Calculated properties

Task: estimate the r²SCAN molecular dynamics result for the N recoil in Si3N4 (β-Si3N4, site on a C_3 axis, CN = 3 (Si), 182-atom cell, T = 0 K, E_PKA = 14.3 eV, initial velocity ≈3° off [-1010], 50° from a PKA→neighbor bond, impact parameter b = 1.3 Å to Si at 1.1 Å along the path, one MD run).
Answer: distance between the recoiling atom and its original site 28.04 fs into the recoil 2.12 Å, distance between the recoiling atom and its original site 41.48 fs into the recoil 2.21 Å, distance between the recoiling atom and its original site 59.02 fs into the recoil 2.21 Å, distance between the recoiling atom and its original site 87.09 fs into the recoil 1.91 Å, distance between the recoiling atom and its original site 132.04 fs into the recoil 1.28 Å and distance between the recoiling atom and its original site 195.2 fs into the recoil 1.42 Å